Relaxed structures from a DFT study of B on Ga's site at the Ga core of the 90° Shockley partial in GaAs (F-43m)

They can include metastable forms and reference structures, such as a clean host or a free molecule. Learned potentials proposed many of the starting structures, and made any amorphous part.

The defect in the dipole's cell (As288BGa287), relaxed in r2SCAN:
576
Lattice="19.6274 -19.6999 0.0151 21.968 19.6999 -0.0305 0 0 16.0337" pbc="T T T"
As 15.68 -13.526 0.01
As 22.624 -13.54 0.006
Ga 18.004 -12.707 0.012
As 10.983 -10.246 0.023
As 17.971 -10.247 0.01
Ga 20.291 -9.433 0.007
As 20.326 -6.975 0.009
As 27.203 -6.994 0
Ga 22.643 -6.153 0.004
Ga 29.506 -6.205 0.019
Ga 8.615 -6.088 0.018
Ga 15.707 -6.135 0.002
As 15.831 -3.68 -0.001
As 22.764 -3.692 0.004
As 29.563 -3.746 0.013
As 8.527 -3.622 0.013
Ga 3.818 -2.861 0.011
Ga 18.19 -2.868 0.004
Ga 25.083 -2.865 -0.006
As 18.53 -0.424 0.007
Ga 1.131 0.417 0.012
Ga 7.935 0.411 0.021
As 35.447 2.829 0.003
As 21.139 2.871 -0.003
Ga 16.631 3.745 -0.006
Ga 23.47 3.709 -0.006
Ga 37.759 3.715 -0.013
As 30.602 6.109 0.031
As 16.704 6.178 0.004
As 23.583 6.165 -0.002
Ga 18.998 6.987 -0.004
Ga 25.913 6.982 0.002
Ga 32.94 6.964 0.001
As 19.021 9.434 0.002
As 25.953 9.445 -0.002
Ga 14.425 10.191 0.023
Ga 21.319 10.264 -0.007
Ga 28.28 10.275 0.01
As 21.283 12.72 -0.01
As 28.262 12.743 -0.006
Ga 16.687 13.458 -0.01
Ga 23.587 13.547 -0.013
As 23.48 16.003 -0.023
Ga 18.851 16.798 -0.021
As 3.484 -0.407 0.056
Ga 30.586 3.623 0.086
As 14.403 12.633 0.066
Ga 31.874 -3.018 0.216
Ga 13.916 0.596 0.271
As 32.432 -0.627 0.725
Ga 11.634 0.602 1.194
As 34.727 -0.617 1.742
As 12.224 -3.526 1.817
Ga 12.175 -6.017 1.931
Ga 24.321 0.426 1.936
As 10.963 2.91 1.861
Ga 8.713 6.977 1.921
As 16.985 -16.813 2.01
Ga 19.292 -15.984 2.014
As 19.172 -13.532 2.012
As 26.046 -13.509 1.985
Ga 14.473 -12.737 2.017
Ga 21.478 -12.715 2.009
As 14.467 -10.253 2.011
As 21.441 -10.26 2.008
As 28.311 -10.284 1.976
Ga 30.616 -9.522 1.996
Ga 9.819 -9.378 2.029
Ga 16.803 -9.428 2.017
Ga 23.743 -9.435 2.006
As 30.607 -7.092 2.006
As 16.84 -6.96 2.023
As 23.77 -6.982 2.007
As 9.833 -6.885 2.017
Ga 19.178 -6.15 2.015
Ga 26.075 -6.177 2.001
As 5.035 -3.662 2.023
As 19.304 -3.69 2.022
As 26.166 -3.719 1.999
Ga 35.108 -3.038 2.007
Ga 21.641 -2.859 2.005
Ga 28.47 -2.934 2.013
Ga 14.672 -2.809 1.98
As 28.789 -0.475 1.95
As 21.965 -0.41 1.991
Ga 17.495 0.41 2.038
Ga 39.284 0.434 1.967
As 4.237 2.867 1.997
As 17.708 2.867 2.002
As 24.633 2.873 1.989
Ga 34.157 3.578 2.009
Ga 20.011 3.697 2.003
Ga 27.006 3.672 1.998
Ga 6.486 3.753 1.963
Ga 13.202 3.805 1.959
As 27.088 6.142 2.001
As 34.102 6.079 1.996
As 13.265 6.225 1.994
As 20.124 6.153 2.001
Ga 15.568 6.976 2.008
Ga 22.432 6.988 2.001
Ga 29.436 6.95 2.04
As 15.579 9.413 2.024
As 22.472 9.447 2
As 29.465 9.439 2.014
Ga 17.868 10.236 2.007
Ga 24.788 10.276 2
As 17.833 12.685 2.006
As 24.766 12.737 1.994
Ga 20.118 13.523 1.996
Ga 27.086 13.577 2
As 20.009 15.978 1.983
Ga 22.29 16.817 1.979
As 21.974 19.276 1.977
Ga 32.891 -6.31 2.113
Ga 7.359 -2.785 2.063
As 15.209 -0.405 2.079
Ga 4.685 0.422 2.05
As 31.708 2.774 2.138
As 32.856 -3.877 2.239
As 7.085 -0.331 2.185
Ga 31.034 0.398 2.454
As 11.715 -0.351 3.574
Ga 11.188 -2.739 3.899
As 38.089 -0.427 3.914
Ga 27.642 0.405 3.905
Ga 35.702 0.418 3.88
Ga 9.857 3.789 3.898
As 9.848 6.221 3.929
As 20.442 -16.825 4.016
Ga 22.733 -15.998 4.02
As 15.677 -13.535 4.018
As 22.621 -13.547 4.012
Ga 18.003 -12.715 4.016
Ga 24.912 -12.725 4.006
As 10.981 -10.252 4.027
As 17.972 -10.255 4.016
As 24.868 -10.279 4.006
Ga 27.166 -9.492 3.986
Ga 13.302 -9.369 4.003
Ga 20.293 -9.44 4.014
As 27.162 -7.055 4
As 20.327 -6.982 4.014
As 13.318 -6.877 3.977
Ga 29.469 -6.341 4.009
Ga 22.641 -6.156 4.01
Ga 15.678 -6.101 4.024
Ga 8.674 -5.997 4.028
As 29.462 -3.924 4
As 36.241 -3.768 4.031
As 22.758 -3.699 4.007
As 15.771 -3.636 4.034
As 8.701 -3.493 4.031
Ga 3.794 -2.876 4.017
Ga 25.073 -2.878 4.001
Ga 18.153 -2.847 4.021
As 3.467 -0.42 4.005
As 25.341 -0.423 3.978
Ga 1.145 0.421 3.988
Ga 14.014 0.392 4.043
Ga 20.858 0.42 4.03
As 28.146 2.83 4.026
As 14.275 2.864 3.951
As 21.145 2.871 4.005
As 35.42 2.861 3.996
As 7.572 2.991 3.987
Ga 16.57 3.679 3.999
Ga 23.478 3.703 3.997
Ga 37.759 3.705 3.979
As 16.677 6.134 4.01
As 23.592 6.164 4
Ga 12.137 7.006 3.997
Ga 18.976 6.959 4.005
Ga 25.923 6.99 4.002
Ga 32.941 6.953 4.008
As 12.13 9.435 4.006
As 19.011 9.412 4.006
As 25.969 9.46 4.001
Ga 14.438 10.188 4.036
Ga 21.308 10.251 4.004
Ga 28.3 10.305 4.01
As 21.274 12.707 3.999
As 28.308 12.789 3.999
Ga 16.69 13.48 4.018
Ga 23.576 13.535 3.996
As 23.463 15.989 3.986
Ga 18.856 16.819 3.98
As 18.506 -0.404 4.089
Ga 30.569 3.616 4.133
As 30.596 6.103 4.073
As 14.424 12.619 4.078
Ga 31.671 -3.047 4.242
Ga 8.072 0.605 4.304
As 31.154 -0.641 4.771
Ga 10.313 0.602 5.327
As 28.85 -0.625 5.762
As 34.781 -0.479 5.925
Ga 39.268 0.422 5.93
As 10.941 2.925 5.885
As 16.964 -16.822 6.017
Ga 19.279 -15.997 6.021
As 19.165 -13.541 6.022
As 26.046 -13.509 6.023
Ga 14.507 -12.686 6.021
Ga 21.476 -12.726 6.021
As 21.435 -10.27 6.019
As 28.311 -10.265 5.995
As 14.479 -10.214 6.01
Ga 23.738 -9.451 6.012
Ga 30.612 -9.49 6.026
Ga 9.816 -9.384 6.031
Ga 16.815 -9.415 6.017
As 30.606 -7.059 6.037
As 16.85 -6.956 6.015
As 23.758 -7 6.014
As 9.827 -6.894 6.031
Ga 26.064 -6.214 6.009
Ga 19.185 -6.148 6.017
Ga 12.171 -6.036 6.007
As 26.129 -3.765 6.011
As 5.003 -3.699 6.016
As 19.309 -3.693 6.014
As 12.22 -3.552 6
Ga 28.427 -3.032 5.986
Ga 21.646 -2.864 6.013
Ga 35.081 -2.944 6.017
Ga 7.311 -2.815 6.017
As 21.971 -0.416 6.027
Ga 24.294 0.437 6.002
As 4.235 2.872 6.01
As 17.68 2.861 6.013
As 24.614 2.882 6.01
Ga 13.23 3.709 5.967
Ga 20 3.684 6.006
Ga 26.971 3.7 6.002
Ga 34.237 3.696 6.038
Ga 6.499 3.751 6.017
As 20.117 6.144 6.009
As 13.257 6.158 5.988
As 27.075 6.161 6.014
As 34.155 6.16 6.011
Ga 8.709 6.997 5.95
Ga 15.553 6.955 6.016
Ga 22.429 6.975 6.005
Ga 29.419 6.977 6.049
As 15.575 9.397 6.038
As 22.468 9.433 6.006
As 29.456 9.455 6.023
Ga 17.869 10.219 6.011
Ga 24.783 10.258 6.005
As 17.842 12.666 6.01
As 24.753 12.717 5.999
Ga 20.12 13.531 6.002
Ga 27.068 13.549 5.998
As 20.012 15.99 5.989
Ga 22.297 16.829 5.99
As 22 19.29 5.968
Ga 32.9 -6.294 6.091
Ga 14.627 -2.772 6.059
As 6.753 -0.408 6.106
Ga 4.477 0.409 6.056
Ga 17.281 0.419 6.081
As 32.87 -3.859 6.172
As 14.873 -0.322 6.218
As 31.91 2.827 6.151
Ga 32.553 0.444 6.458
As 10.215 -0.365 7.656
Ga 10.816 -2.75 7.914
As 25.503 -0.424 7.939
Ga 27.896 0.417 7.898
Ga 35.935 0.393 7.88
Ga 9.861 3.775 7.894
As 20.439 -16.826 8.029
Ga 22.733 -16.002 8.029
As 15.68 -13.525 8.025
As 22.63 -13.544 8.025
Ga 18.004 -12.707 8.027
Ga 24.915 -12.693 8.022
As 10.981 -10.242 8.039
As 17.971 -10.247 8.024
As 24.883 -10.246 8.019
Ga 13.309 -9.389 8.023
Ga 20.292 -9.433 8.022
Ga 27.187 -9.449 8.005
As 20.326 -6.975 8.023
As 27.205 -6.999 8.016
As 13.342 -6.908 8.006
Ga 22.644 -6.154 8.019
Ga 29.508 -6.208 8.036
Ga 8.598 -6.102 8.037
Ga 15.698 -6.128 8.022
As 36.231 -3.795 8.004
As 15.817 -3.672 8.019
As 22.764 -3.694 8.018
As 29.564 -3.749 8.029
As 8.51 -3.646 8.04
Ga 3.82 -2.859 8.034
Ga 18.178 -2.865 8.023
Ga 25.084 -2.868 8.009
As 18.492 -0.419 8.034
As 38.232 -0.435 7.963
Ga 1.134 0.417 8.049
Ga 20.824 0.42 8.009
As 35.447 2.83 8.02
As 7.63 2.862 7.99
As 21.131 2.869 8.015
As 28.184 2.858 7.983
As 14.339 2.982 8.011
Ga 16.623 3.738 8.02
Ga 23.464 3.707 8.012
Ga 37.759 3.716 8.003
As 30.602 6.11 8.047
As 9.839 6.206 7.951
As 16.704 6.176 8.022
As 23.578 6.162 8.015
Ga 12.138 6.976 7.988
Ga 18.998 6.985 8.015
Ga 25.908 6.978 8.019
Ga 32.939 6.967 8.017
As 12.134 9.407 8.001
As 19.022 9.434 8.019
As 25.947 9.44 8.016
Ga 14.43 10.202 8.041
Ga 21.319 10.264 8.011
Ga 28.273 10.267 8.028
As 21.284 12.721 8.007
As 28.25 12.732 8.012
Ga 16.69 13.463 8.007
Ga 23.587 13.547 8.005
As 23.482 16.004 7.995
Ga 18.853 16.8 7.996
As 3.486 -0.407 8.118
Ga 7.915 0.376 8.096
Ga 30.586 3.623 8.101
As 14.406 12.641 8.084
Ga 31.874 -3.019 8.232
Ga 13.83 0.608 8.349
As 32.433 -0.627 8.74
Ga 11.582 0.634 9.431
As 34.727 -0.616 9.757
As 12.216 -3.494 9.907
Ga 24.321 0.425 9.948
As 10.954 2.976 9.894
As 16.984 -16.812 10.027
Ga 19.291 -15.983 10.031
As 19.172 -13.531 10.028
As 26.054 -13.528 10.012
Ga 14.473 -12.736 10.031
Ga 21.479 -12.715 10.024
As 14.467 -10.253 10.025
As 21.442 -10.26 10.023
As 28.31 -10.273 10.006
Ga 30.617 -9.519 10.019
Ga 9.82 -9.377 10.048
Ga 16.804 -9.428 10.031
Ga 23.744 -9.435 10.022
As 30.608 -7.089 10.026
As 16.841 -6.961 10.035
As 23.771 -6.983 10.022
As 9.831 -6.884 10.036
Ga 19.179 -6.152 10.029
Ga 26.076 -6.179 10.017
Ga 12.168 -5.997 9.983
As 5.041 -3.654 10.043
As 19.306 -3.692 10.033
As 26.168 -3.721 10.014
Ga 35.108 -3.037 10.025
Ga 21.642 -2.859 10.018
Ga 28.471 -2.935 10.029
Ga 14.672 -2.806 10.009
As 28.791 -0.476 9.965
As 21.964 -0.41 10
Ga 39.278 0.434 9.986
As 4.249 2.862 10.018
As 17.703 2.862 10.025
As 24.633 2.873 10.003
Ga 34.157 3.579 10.025
Ga 6.508 3.725 9.978
Ga 20.008 3.695 10.022
Ga 27.006 3.672 10.014
Ga 13.207 3.829 9.982
As 27.088 6.142 10.017
As 34.102 6.08 10.012
As 13.27 6.244 10.016
As 20.122 6.151 10.021
Ga 8.709 6.992 9.963
Ga 15.574 6.983 10.025
Ga 22.431 6.987 10.02
As 15.582 9.418 10.042
As 22.472 9.446 10.018
As 29.465 9.439 10.032
Ga 17.871 10.239 10.024
Ga 24.787 10.277 10.018
As 17.834 12.687 10.023
As 24.768 12.739 10.013
Ga 20.119 13.524 10.013
Ga 27.088 13.583 10.019
As 20.008 15.978 10
Ga 22.289 16.817 9.997
As 21.964 19.274 10
Ga 32.892 -6.308 10.132
Ga 7.359 -2.751 10.085
As 15.152 -0.4 10.136
Ga 4.729 0.421 10.11
Ga 17.457 0.407 10.077
Ga 29.436 6.95 10.058
As 31.708 2.774 10.154
As 32.856 -3.875 10.256
As 7.149 -0.295 10.311
Ga 31.035 0.398 10.469
As 38.081 -0.428 11.93
As 11.556 -0.213 11.892
Ga 27.644 0.405 11.919
Ga 35.697 0.417 11.896
Ga 9.853 3.796 11.928
As 20.444 -16.822 12.032
Ga 22.737 -15.993 12.031
As 15.677 -13.537 12.031
As 22.62 -13.543 12.028
Ga 18.002 -12.715 12.03
Ga 24.911 -12.724 12.02
As 10.983 -10.254 12.044
As 17.973 -10.257 12.03
As 24.867 -10.278 12.022
Ga 27.163 -9.485 12.012
Ga 13.305 -9.378 12.02
Ga 20.293 -9.44 12.027
As 27.16 -7.05 12.021
As 20.329 -6.983 12.027
As 13.327 -6.888 11.999
Ga 29.469 -6.339 12.028
Ga 22.643 -6.155 12.024
Ga 15.687 -6.109 12.041
Ga 8.676 -6.001 12.048
As 29.461 -3.922 12.018
As 36.239 -3.77 12.048
As 22.761 -3.699 12.02
As 15.785 -3.646 12.047
Ga 3.792 -2.875 12.033
Ga 18.164 -2.853 12.036
Ga 25.075 -2.878 12.015
Ga 11.135 -2.667 11.97
As 3.458 -0.421 12.025
As 25.344 -0.423 11.989
Ga 1.138 0.424 12.006
Ga 20.869 0.419 12.04
As 28.147 2.83 12.041
As 14.275 2.866 11.967
As 21.151 2.871 12.02
As 35.417 2.86 12.012
As 7.593 2.966 12.016
Ga 16.571 3.68 12.021
Ga 23.482 3.703 12.012
Ga 37.757 3.704 11.994
As 16.674 6.133 12.028
As 9.854 6.223 11.967
As 23.594 6.165 12.017
Ga 12.14 7.007 12.025
Ga 18.974 6.958 12.024
Ga 25.924 6.99 12.018
Ga 32.941 6.951 12.025
As 12.131 9.435 12.029
As 19.009 9.41 12.024
As 25.97 9.46 12.018
Ga 21.307 10.25 12.022
Ga 28.301 10.306 12.027
As 21.274 12.706 12.017
As 28.309 12.789 12.017
Ga 16.689 13.478 12.036
Ga 23.576 13.535 12.013
As 23.461 15.989 12.003
Ga 18.854 16.818 11.997
As 8.688 -3.501 12.054
As 18.522 -0.41 12.097
Ga 13.957 0.408 12.113
Ga 30.569 3.615 12.149
As 30.596 6.102 12.09
Ga 14.438 10.187 12.056
As 14.424 12.617 12.096
Ga 31.67 -3.046 12.26
Ga 8.336 0.656 12.501
As 31.154 -0.64 12.788
B 10.351 0.679 13.398
As 28.85 -0.624 13.779
As 10.876 2.71 13.845
As 34.779 -0.48 13.943
Ga 39.258 0.422 13.944
As 16.962 -16.822 14.032
Ga 19.277 -15.995 14.035
As 19.162 -13.539 14.038
As 26.044 -13.501 14.037
Ga 14.509 -12.695 14.035
Ga 21.471 -12.723 14.035
As 21.432 -10.267 14.035
As 28.31 -10.265 14.018
As 14.485 -10.226 14.023
Ga 30.611 -9.489 14.046
Ga 9.82 -9.386 14.05
Ga 16.819 -9.422 14.033
Ga 23.735 -9.446 14.026
As 16.858 -6.963 14.03
As 23.756 -6.996 14.03
As 9.834 -6.895 14.048
Ga 19.191 -6.152 14.032
Ga 26.062 -6.208 14.027
Ga 12.18 -6.048 14.022
As 26.128 -3.76 14.028
As 5.002 -3.696 14.031
As 19.318 -3.697 14.029
As 12.243 -3.563 13.993
Ga 28.426 -3.029 14.003
Ga 21.653 -2.865 14.028
Ga 35.08 -2.945 14.035
Ga 7.308 -2.812 14.032
As 21.985 -0.418 14.037
Ga 4.504 0.427 14.042
Ga 24.303 0.438 14.015
As 4.239 2.884 14.022
As 17.692 2.862 14.027
As 24.618 2.883 14.026
Ga 13.171 3.622 13.981
Ga 20.01 3.686 14.022
Ga 26.974 3.701 14.019
Ga 6.503 3.761 14.024
As 13.226 6.095 14.007
As 20.121 6.145 14.026
As 27.077 6.163 14.03
As 34.155 6.157 14.028
Ga 15.527 6.92 14.033
Ga 8.709 6.997 13.978
Ga 22.432 6.977 14.021
As 22.47 9.435 14.023
As 29.459 9.456 14.039
Ga 17.857 10.205 14.028
Ga 24.785 10.261 14.022
As 17.836 12.656 14.027
As 24.756 12.72 14.016
Ga 20.115 13.524 14.018
Ga 27.072 13.551 14.015
As 20.008 15.985 14.005
Ga 22.292 16.826 14.005
As 21.987 19.287 13.978
As 30.605 -7.059 14.056
Ga 32.9 -6.295 14.109
Ga 14.651 -2.781 14.071
As 6.789 -0.402 14.089
Ga 17.326 0.417 14.09
Ga 34.236 3.694 14.055
Ga 29.42 6.978 14.066
As 15.562 9.372 14.054
As 32.869 -3.86 14.19
As 14.937 -0.334 14.216
As 31.909 2.826 14.169
Ga 32.552 0.443 14.476
As 10.216 -0.272 15.378
Ga 10.823 -2.693 15.836
Ga 27.896 0.418 15.916
Ga 35.934 0.392 15.899
Ga 9.868 3.694 15.884
As 9.846 6.147 15.949
As 20.436 -16.825 16.041
Ga 22.727 -15.997 16.04
Ga 24.906 -12.682 16.031
As 24.879 -10.238 16.033
Ga 13.316 -9.406 16.033
Ga 27.185 -9.443 16.021
As 13.356 -6.933 16.008
As 36.23 -3.798 16.021
As 25.503 -0.422 15.958
As 38.231 -0.436 15.981
Ga 20.85 0.421 16.021
As 7.604 2.879 16.012
As 28.183 2.858 16
As 14.351 2.982 16.018
Ga 12.131 6.957 16
As 12.13 9.391 16.016
